Simulation summary

Cs$_2$SO$_3$ (P$\bar{3}$m1, No. 164) | HSE06 hybrid DFT | atomic volume 24 Å^3/atom
wurtzite zinc telluride, Bi dopant on a Zn site, 1/18 substitution | DFT-LDA | substitutional energy 2.6 eV
BaSrMg2Ag2 (Fmm2) | vdW-DF3-opt2 (remark: doubtful: it includes the strain energy of another functional's geometry) | mixing energy relative to BaMgAg and SrMgAg in the I4/mmm structure 1.510 meV per atom
TiV$_3$C$_2$P$_2$ (P3m1, No. 156), As dopant on a P site (next to 3 Ti and 3 V), 1/8 substitution | HSE06 hybrid DFT | density of electronic states g(E) within roughly 0.4 eV on either side of the Fermi level 0.275 states/eV per atom
ordered Ba$_{0.5}$Sr$_{0.5}$PtSn$_3$ (Amm2, No. 38) | r2SCAN meta-GGA | average distance between Sr and its 17 nearest neighbours 3.721 Å
K2RuF2Cl4 (C2/m), neutral Ru interstitial, 36-atom cell | DFT (PBEsol) (remark: doubtful: the moment doesn't fit the electron count, so bands are partly filled on this k-mesh) | total magnetic moment per cell 7.333 μB | highest spin magnetic moment among all atomic sites 1.092 μB
CaAlAsO (P6$_3$mc, No. 186), neutral O-site vacancy, cell size N$_{atoms}$ = 32 | B1WC | calculated largest spacing between adjacent energy levels near the Fermi level 2.417 eV | calculated energy separation between the highest filled and lowest empty states 2.417 eV
Fe$_5$CoAu$_2$N$_2$ (I4/mmm, No. 139) | DFT (PBEsol) | density of electronic states g(E) within roughly 0.4 eV on either side of the Fermi level 0.948 states/eV per atom | spin polarization near the Fermi level -54.20 % | highest spin magnetic moment among all atomic sites 2.404 μB | MAE (positive for easy axis) 0.140 meV per atom | volumetric magnetocrystalline anisotropy K$_{mc}$ (positive for easy axis, negative for easy plane) 2.018 MJ/m³ | orbital moment m$_{orb}$ of the most strongly magnetic element 0.052 μB
Fe$_7$Ir (I4/mmm, No. 139), neutral Fe-site vacancy (site 1 of 3), cell size N$_{atoms}$ = 32 | DFT (PBEsol) | average outward displacement of the defect's nearest neighbors -0.043 Å | maximum host-atom displacement 0.044 Å
LaYSc$_2$O$_6$ (110) (Pmn2$_1$, No. 31), 9.3 Å thick film | HSE06 hybrid DFT | IP 5.7 eV
InSnI$_3$ (110) (C2/m, No. 12), 8.6 Å thick film | HISS+SOC | IP 6.1 eV
CuZrF$_6$ (copper(II) hexafluorozirconate) (C2/m, No. 12), (100) facet, 8.6 Å thick film | mBEEF (remark: doubtful: it includes the strain energy of another functional's geometry) | surface energy σ 0.7 J/m^2